Calculations on a Zn atom (bonded to 1 H at 1.80 Å and 3 O at 1.90 to 2.15 Å; bonded to the added H; 0.1 Å into the amorphous InGaZn4O7 from the interface) at an O vacancy with added 2 H (charge +2; 0.1 Å into the amorphous Al2O3 from the interface) in a stack of non-crystalline Al₂O₃ layer over a non-crystalline InGaZn₄O₇ underlayer with PBEsol ΔSCF on HSE06 geometries (remark: atoms' shifts narrowly missed their lab check; one small model of the interface; includes a wider rearrangement of the stack; atoms move off their sites) yield a ΔEB(Zn 2p) relative to the same atom in the defect-free system of 0.68 eV, a Zn 2p chemical shift due to initial-state effects, relative to the same atom in the defect-free system of 1.03 eV and a screening part of the defect-induced Zn 2p core-level shift (same atom, with vs. without the defect) of -0.35 eV.
Calculations on antipolar orthorhombic (Pbca) ZrO2 with La on 6.25% of the cation sites and compensating vacancies on 1.56% of the O sites, with the dopants filling adjacent cation planes in turn, normal to the polar phase's b axis (supercell of Zr₃₀La₂O₆₃, σij = 0 for all components) with HSE06 on r2SCAN+rVV10 geometries (remark: not checked against measurements) yield an energy of the highest filled state with respect to the polar Pca2_1 phase's, with the anions as the alignment reference of -0.04 eV and a CBM relative to the polar Pca21 phase's CBM, anion-aligned of 0.16 eV.
Calculations on gaseous [V(iPr)4]2 with ωB97M-V//PBE0-D3(BJ) (remark: spin-contaminated; a ground state's spin is unsure) yield a ground-state multiplicity of 1.
Calculations on oxygen vacancy in amorphous indium–gallium–zinc oxide (In:Ga:Zn atomic ratio 1:4:1) (independent structural model 4 with 174 atoms) with HSE06 + transition-state theory with r2SCAN prefactors (remark: a learned potential made the glass; not checked against measurements) yield a log10 of the defect diffusion coefficient in cm²/s for charge state +2 at 100 °C of -15.0, a log10 of the defect diffusion coefficient in cm²/s for charge state +2 at 200 °C of -12.0, a log10 of the defect diffusion coefficient in cm²/s for charge state +2 at 300 °C of -10.1 and a log10 of the defect diffusion coefficient in cm²/s for charge state +2 at 400 °C of -8.8.
Calculations on interstitial H near the interface of amorphous SiO₂ on amorphous InGaZnO₄ (model 2) (distance to interface 2 = 0.4 Å, in a-SiO₂, CN(O) = 1 at q = +1, CN(Zn) = 1 at q = -1) with HSE (remark: one site in one model; one charge is only metastable; its depth differs with its charge; this method missed its lab check) yield an Et − Ev (+1/-1), a-InGaZnO₄ of 3.38 eV, a (+1/-1) charge transition level below the CBM of amorphous InGaZnO₄ of -0.76 eV, an Et − Ev (+1/-1), a-SiO₂ of 4.13 eV and a (+1/-1) charge transition level below the CBM of amorphous SiO₂ of 3.34 eV.
Calculations on Be-substituted polar orthorhombic HfO₂ with Be on 6.25% of cation sites and 3.12% of the O sites vacant to compensate it (mechanically free, single SQS configuration Hf₃₀Be₂O₆₂, uniform polarization flip, spacer layers turn polar and polar layers turn into spacers) with DFT-LDA (remark: not checked against measurements) yield a ΔE between final and initial polarization states, E_final − E_initial, with dopants kept on their original sites of 7.6 meV per formula unit and a spontaneous polarization Ps (half the switched charge along c) of 44.1 μC/cm2.
Calculations on the gas-phase dissociative ionization e⁻ + BH(NHMe)2 → BH(NHMe) + NHMe⁺ (rearranged) + 2 e⁻ with B2GP-PLYP-D3(BJ)//ωB97X-D3(BJ) (remark: not checked against measurements) yield a minimum energy thermochemically required for the reaction at 0 K of 11.14 eV.
With HSE06 (relaxed in HSE06), we obtain for O interstitial in low-density amorphous InGaZnO₄ (5.24 g/cm³) (at a site where it rests at charge 0 as a peroxide ion, with O bonded to Ga at 1.99 Å, In at 2.21 Å, and O bonded to Zn at 2.07 Å, In at 2.25 Å, Zn at 2.29 Å) (remark: a learned potential made the glass; not checked against measurements, and a related check on crystals missed; one site in one model; includes a lasting rearrangement of the glass; a lower form of another sort isn't counted) a double acceptor level (−2/−1) below Ec of 1.94 eV and a double acceptor level (−2/−1) above Ev of 0.61 eV.
With DFT-LDA, we obtain for rutile-structured TiO₂ ((001)-oriented film under +2% biaxial strain, space group I4̄, axes of the ideal rutile cell with a ≤ b, single domain, 0 K, constant strain) (remark: the same calculation in r2SCAN+rVV10 missed its lab check; its symmetry isn't settled; undoped rutile TiO2 comes out much too soft) a relative permittivity normal to the film between −1 and +1 MV/cm of 397, an out-of-plane polarization change ΔP⊥ under an applied field of 1 MV/cm of 35.08 μC/cm2 and a volumetric energy storage density (ESD) at 1 MV/cm applied across the film thickness of 14.96 J/cm³.
Calculations on the reaction Hf(NMe2)4 → C8H23HfN4* + H* (by C-H scission; Hf(NMe2)4 = tetrakis(dimethylamido)hafnium) at a full inhibitor layer of isopropanol (bound by iPrOH → C3H7O* + ½ H2; 3.8 per nm²) on bare ruthenium(0001) (1.57 nm² surface unit cell, gas-phase pressure of 10 Pa) with transition-state theory on optB88-vdW//r2SCAN+rVV10 (remark: not checked against measurements; an unconfirmed saddle; assumes that the H is carried off; the inhibitors move aside, over an unknown barrier; with estimated vibrations) yield a log10 of the net rate per site in s⁻¹ at 150 °C, ignoring competing reactions of -11.4, a log10 of the net rate per site in s⁻¹ at 250 °C, ignoring competing reactions of -10.5 and a log10 of the net rate per site in s⁻¹ at 350 °C, ignoring competing reactions of -9.9.
With LAK on r2SCAN geometries, we obtain for an O atom (bonded to 1 Ga and 3 Zn; 2.87 Å from the defect) at an O vacancy (charge 0; the missing O was bonded to 2 Ga and 1 Zn; nearest metals Ga at 1.4 Å, Ga at 1.4 Å, Zn at 2.1 Å, In at 3.1 Å and Zn at 3.2 Å) in amorphous In-Ga-Zn oxide (In:Ga:Zn = 1:1:2) (remark: such values missed their lab check; a learned potential made the glass) a ¹⁷O quadrupole coupling C_Q (eQV_zz/h) of -2.54 MHz.
With HSE06 on r2SCAN geometries, we obtain for an O atom (bonded to 4 In; 3.74 Å from the defect) at an O vacancy (charge +2; the missing O was bonded to 3 In and 1 Zn; nearest metals Zn at 1.9 Å, In at 2.3 Å, In at 2.6 Å, In at 2.7 Å and In at 3.2 Å) in amorphous InZnO_x (In/Zn = 2/1) (remark: such values missed their lab check; a learned potential made the glass; the sign means little, as η is near 1) a ¹⁷O quadrupole coupling C_Q (eQV_zz/h) of -3.33 MHz.
With HSE, we obtain for wurtzite AlN with Be on 8.33% of the cation sites and O on 8.33% of the anion sites (σ = 0, single SQS configuration, Al₄₄Be₄N₄₄O₄) (remark: the same calculation in r2SCAN+rVV10 missed its lab check) an ε∞ perpendicular to c of 4.02 and a high-frequency dielectric constant parallel to the c axis of 4.18.
Calculations on an O atom (bonded to 2 In and 1 Zn; 2.91 Å from the defect) at an O vacancy (charge 0; the missing O was bonded to 2 In and 2 Zn; nearest metals Zn at 2.1 Å, In at 2.3 Å, Zn at 2.3 Å, In at 2.5 Å and Zn at 2.9 Å) in amorphous In-Ga-Zn-O (In:Ga:Zn = 5:1:6) with r²SCAN (remark: not checked against measurements; a learned potential made the glass; it may ionize in a larger cell; with the core hole its sign may differ) yield a ΔEB(O 1s, initial state) with respect to the pristine-film O average of 0.24 eV and an O 1s binding energy shift without final-state effects, relative to the same atom in the absence of the defect of 0.45 eV.
With HSE, we obtain for a Si dangling bond (backed by two Si and one O) with P in place of the Si near the interface of HfO2/SiO2 on Si(001) (0.6 Å into the Si from interface 1, the upper (001) face of Si against SiO2) (remark: one site in one model; not checked against measurements) a passivation reaction energy (negative if exothermic) exchanging atoms with black P and Si (Fermi level at mid-gap of Si) of -0.37 eV.
With r2SCAN+rVV10, we obtain for a single Ir adatom on Ta(110) under 1.5% of biaxial compression a nearest-neighbour distance to Ta at the saddle point for the most facile hop of 2.40 Å, an elevation above the unadsorbed surface's outermost atom at the activated state of the easiest hop of 1.81 Å, a Bader charge at the saddle point of the lowest-barrier hop of -1.14 e and an unsigned Hirshfeld spin moment of the adatom in the transition state for the easiest hop of 0.00 μ_B.